Simulation summary

A surface O atom (bonded to 2 Hf, and to Si of the adsorbate; 0.5 Å below the adsorbate-free surface's top heavy atom) beside reacted Si2Cl6 (split into Cl5Si2 (on Hf and O) and Cl (on Hf)) on surface-hydroxylated m-HfO₂(1̄11) (2.3 OH_t and 2.3 OH_br per nm²) (coverage 0.76 per nm²) was studied in r2SCAN ΔSCF on r2SCAN+rVV10 geometries (remark: its lab check passed, but had no case like this; other products may be lower), where its core-level O 1s binding energy (from the vacuum level of the adsorbate-free surface, calibrated to one measured line) equals 536.28 eV, its core-level O 1s binding-energy shift (relative to the substrate's own line) equals 1.07 eV, its initial-state part of the O 1s shift (relative to the substrate's own line) equals 0.58 eV and its final-state (screening) part of the O 1s shift (relative to the substrate's own line) equals 0.49 eV.
Within HSE06 ΔSCF on r2SCAN+rVV10 geometries, an O atom (in C8H13HfO; bonded to C and Hf; accepting an H bond from O) of the adsorbed product of the step O-H* + Hf(MeCp)2Me(OMe) → O-Hf(MeCp)Me(OMe)* + MeCpH on α-cristobalite SiO2(101) with 4.9 single silanols per nm² (coverage 0.61 per nm²) (remark: its lab check passed, but had no case like this; the product may have lower forms) is found to have a core-level O 1s binding energy (from the vacuum level of the adsorbate-free surface, calibrated to one measured line) of 537.18 eV and a core-level O 1s binding-energy shift (relative to the substrate's own line) of -0.78 eV.
An O atom (in C4H8O; bonded to C, and to Si of the surface) of reacted butanal (turned into C4H10NO (with NH2 from the slab, on Si)) on β-Si₃N₄(0001) (6.0 NH₂/nm², 6.0 NH/nm²) (coverage 0.67 per nm²) was studied in HSE06 ΔSCF on r2SCAN+rVV10 geometries (remark: its lab check passed, but had no case like this; other products may be lower), where its core-level O 1s binding energy (from the vacuum level of the adsorbate-free surface, calibrated to one measured line) equals 535.76 eV.
Within RPBE ΔSCF on r2SCAN+rVV10 geometries, an O atom (bonded to H and C, and to Al of the surface) of intact adsorbed acetic acid on bare Al(111) (coverage 0.91 per nm²) (remark: its lab check passed, but had no case like this) is found to have a core-level O 1s binding energy (from the Fermi level, calibrated to one measured line) of 533.04 eV.
A surface O atom (bonded to Zn, and to Si of the adsorbate; 0.1 Å above the adsorbate-free surface's top heavy atom) beside the adsorbed product of the step O-H* + SiH2Cl2 → O-SiH2Cl* + HCl on hydroxyl-covered wurtzite-type ZnO(0001) bearing 5.6 bridge-bonded OH groups per square nanometer (coverage 0.92 per nm²) was studied in r2SCAN ΔSCF on r2SCAN+rVV10 geometries (remark: its lab check passed, but had no case like this; the slab has an unscreened polarization field; the slab's own field lowers the top's lines by roughly 0.2 eV against the substrate's; the product may have lower forms), where its core-level O 1s binding energy (from the vacuum level of the adsorbate-free surface, calibrated to one measured line) equals 534.12 eV, its core-level O 1s binding-energy shift (relative to the substrate's own line) equals 0.84 eV and its initial-state part of the O 1s shift (relative to the substrate's own line) equals 0.15 eV.
The mean line of the regular O atoms inside the amorphous SiO2 in a stack of m-HfO₂(001)/a-SiO₂ heterostructure was studied in r2SCAN ΔSCF on HSE06 geometries (remark: one small model of the interface; includes this model's interface dipole), where its core-level O 1s binding energy (from the valence band maximum of monoclinic HfO2, calibrated to one measured line) equals 530.00 eV.
A surface O atom (bonded to H and Ga, and to Zn of the adsorbate; donating an H bond to O; 0.2 Å above the adsorbate-free surface's top heavy atom) beside intact adsorbed ZnMe2 on amorphous InGaZnO₄ bearing 6.9 OH groups per square nanometer (coverage 0.86 per nm²) was studied in HSE06 ΔSCF on r2SCAN+rVV10 geometries (remark: its lab check passed, but had no case like this; one small patch, and a learned potential made the glass; the surface is metastable, as it has a lower form), where its core-level O 1s binding energy (from the vacuum level of the adsorbate-free surface, calibrated to one measured line) equals 536.59 eV and its core-level O 1s binding-energy shift (relative to the substrate's own line) equals 2.05 eV.
Within PBEsol ΔSCF on r2SCAN+rVV10 geometries, a surface O atom (bonded to 3 Ru, and to B of the adsorbate; 0.1 Å above the adsorbate-free surface's top heavy atom) beside intact adsorbed BF3 on Ru(0001), with a quarter layer of O in hcp hollows (2×2) (coverage 0.99 per nm²) (remark: its lab check passed, but had no case like this) is found to have a core-level O 1s binding energy (from the Fermi level, calibrated to one measured line) of 531.03 eV.
Within r2SCAN ΔSCF on r2SCAN+rVV10 geometries, an O atom (in C5O5W; bonded to C and W) of the adsorbed product of the step W(CO)5* → W(CO)4* + CO* (earlier: W(CO)6 dissociates at its bond to CO) on pristine rhodium (111) substrate (coverage 1.01 per nm²) (remark: its lab check passed, but had no case like this; the product may have lower forms) is found to have a core-level O 1s binding energy (from the Fermi level, calibrated to one measured line) of 530.80 eV.
Within r2SCAN ΔSCF on r2SCAN+rVV10 geometries, a surface O atom (bonded to 3 Zr, and to C of the adsorbate; 0.4 Å below the adsorbate-free surface's top heavy atom) beside intact adsorbed acetic acid on clean (1̄11) face of ZrO₂ in the monoclinic phase (coverage 0.75 per nm²) (remark: its lab check passed, but had no case like this; at best metastable, as a reacted form is lower) is found to have a core-level O 1s binding energy (from the vacuum level of the adsorbate-free surface, calibrated to one measured line) of 536.69 eV, a core-level O 1s binding-energy shift (relative to the substrate's own line) of 1.54 eV, an initial-state part of the O 1s shift (relative to the substrate's own line) of 0.79 eV and a final-state (screening) part of the O 1s shift (relative to the substrate's own line) of 0.75 eV.
A surface O atom (bonded to 3 Mo, and to Mo of the adsorbate; 0.1 Å above the adsorbate-free surface's top heavy atom; one of 2 alike) beside reacted MoCl5 (split into Cl4Mo (on Mo and O) and Cl (on Mo)) on O(2×1)/Mo(110) with threefold-hollow adsorption at θ_O = 0.5 (coverage 0.89 per nm²) was studied in RPBE ΔSCF on r2SCAN+rVV10 geometries (remark: its lab check passed, but had no case like this; other products may be lower), where its core-level O 1s binding energy (from the Fermi level, calibrated to one measured line) equals 530.67 eV.
Within r2SCAN ΔSCF on r2SCAN+rVV10 geometries, a surface O atom (bonded to 3 Al, and to C of the adsorbate; level with the adsorbate-free surface's top heavy atom) beside intact adsorbed CO2 on clean (0001)-oriented α-Al₂O₃ surface (coverage 0.73 per nm²) is found to have a core-level O 1s binding energy (from the vacuum level of the adsorbate-free surface, calibrated to one measured line) of 538.43 eV, a core-level O 1s binding-energy shift (relative to the substrate's own line) of 3.09 eV, an initial-state part of the O 1s shift (relative to the substrate's own line) of 2.64 eV and a final-state (screening) part of the O 1s shift (relative to the substrate's own line) of 0.45 eV.